{"compound": "ordered Ga0.8Al0.2As0.2P0.8", "space_group": "Imm2", "system": "+4.5% shear, axes [100] and [010]", "method": "GFN1-xTB (tight binding)", "strain energy [meV per atom]": 3.688, "shear stress τ [GPa]": 1.175}
{"compound": "ordered Si0.375Ge0.625", "space_group": "R3m", "system": "(0001) in-plane biaxial strain of +1.5%", "method": "GFN1-xTB (tight binding)", "strain energy [meV per atom]": 4.854, "mean in-plane stress (negative in compression) [GPa]": 2.166}
{"compound": "TeI4", "space_group": "I41/amd", "system": "+1.2% biaxial strain in the (001) plane", "method": "SevenNet-0+D3(BJ) (machine-learned potential)", "strain energy [meV per atom]": 0.550, "mean in-plane stress (negative in compression) [GPa]": 0.162}
{"compound": "C4H5BrClN3", "space_group": "P-1", "system": "(001) in-plane biaxial strain of +3%", "method": "r2SCAN+rVV10", "strain energy [meV per atom]": 1.342, "mean in-plane stress (negative in compression) [GPa]": 0.519}
{"compound": "ordered Pb2CdTe2.5Se0.5", "space_group": "C2/m", "system": "(001) in-plane biaxial strain of -3%", "method": "r²SCAN", "strain energy [meV per atom]": 12.03, "mean in-plane stress (negative in compression) [GPa]": -2.078}
{"compound": "cubic antiperovskite Ca3GeO", "system": "(001) in-plane biaxial strain of +2%", "method": "WC", "strain energy [meV per atom]": 6.915, "mean in-plane stress (negative in compression) [GPa]": 2.673}
{"compound": "Fe5CoPd2Ni2", "space_group": "P4/mmm", "system": "-2% biaxial strain in the (001) plane", "method": "GGA-PBEsol", "remark": "doubtful", "strain energy [meV per atom]": 4.978}
{"compound": "Sr3Ga3Ge2TaO14", "space_group": "P321", "system": "(0001) in-plane biaxial strain of +1%", "method": "r²SCAN", "strain energy [meV per atom]": 1.381, "mean in-plane stress (negative in compression) [GPa]": 1.592}
{"compound": "zinc blende beryllium sulphide", "space_group": "F-43m", "system": "(001) in-plane biaxial strain of +2%", "method": "vdW-DF3-opt2", "strain energy [meV per atom]": 5.542, "mean in-plane stress (negative in compression) [GPa]": 3.205}
{"compound": "ordered CdS0.6Te0.4", "space_group": "Imm2", "system": "(010)-plane biaxial strain: +1.5%, cell clamped out of plane", "method": "r²SCAN", "strain energy [meV per atom]": 3.796, "mean in-plane stress (negative in compression) [GPa]": 1.603}
{"compound": "Ag9Cu3Sn4", "space_group": "Pm", "system": "(010) in-plane biaxial strain of -1.5%", "method": "SevenNet-0 (machine-learned potential)", "strain energy [meV per atom]": 1.650, "mean in-plane stress (negative in compression) [GPa]": -0.975}
{"compound": "In3AlNAs3", "space_group": "P3m1", "system": "(0001) in-plane biaxial strain of +1.2%", "method": "r²SCAN", "strain energy [meV per atom]": 2.940, "mean in-plane stress (negative in compression) [GPa]": 1.624}
{"compound": "ordered Pb2Cu2Te0.5S0.5Se2", "space_group": "P-1", "system": "(100) in-plane biaxial strain of -1.2%", "method": "MACE-MPA-0 (machine-learned potential)", "strain energy [meV per atom]": 0.835, "mean in-plane stress (negative in compression) [GPa]": -0.460}
{"compound": "WC-type molybdenum monocarbide", "system": "(0001) in-plane biaxial strain of -0.75%", "method": "PET-OMAD-S (machine-learned potential)", "strain energy [meV per atom]": 2.303, "mean in-plane stress (negative in compression) [GPa]": -4.899}
{"compound": "AuCu2GaS4", "space_group": "I-42m", "system": "(001) in-plane biaxial strain of -1%", "method": "PET-OMat-S (machine-learned potential)", "strain energy [meV per atom]": 0.617, "mean in-plane stress (negative in compression) [GPa]": -0.488}
{"compound": "Hf3Ru4Zn", "space_group": "R-3m", "system": "(0001) in-plane biaxial strain of +3%", "method": "SevenNet-0 (machine-learned potential)", "strain energy [meV per atom]": 16.87, "mean in-plane stress (negative in compression) [GPa]": 5.870}